First-principles data

r2SCAN ΔSCF on r2SCAN+rVV10 geometries run on TaN(100) (cubic, clean, distorted), surface Ta atom (bonded to 5 N and H; 0.7 Å below the adsorbate-free surface's top heavy atom) beside intact adsorbed Ta(NMe2)5, coverage 0.65 per nm² (remark: its lab check passed, but had no case like this; the thin slab distorts; the surface is metastable, as it has a lower form; partly dissociated, with a bond stretched by over 18%; the slab is probably too thin, so it may be 0.4 eV off; its calibration, in a metal, may not carry over) finished: core-level Ta 4f7/2 binding energy (from the Fermi level, calibrated to one measured line) = 23.96 eV
RPBE ΔSCF on r2SCAN+rVV10 geometries run on bare Ta(110) slab, surface Ta atom (bonded to H and 10 Ta, and to C and Al of the adsorbate; 0.1 Å above the adsorbate-free surface's top heavy atom; one of 2 alike) beside the adsorbed product of the step AlMe2* → AlMe* + Me* (earlier: AlMe3 monomer dissociates at its bond to Me), coverage 0.81 per nm² (remark: its lab check passed, but had no case like this; the product may have lower forms) finished: core-level Ta 4f7/2 binding energy (from the Fermi level, calibrated to one measured line) = 21.90 eV, core-level Ta 4f7/2 binding-energy shift (relative to the substrate's own line) = 0.33 eV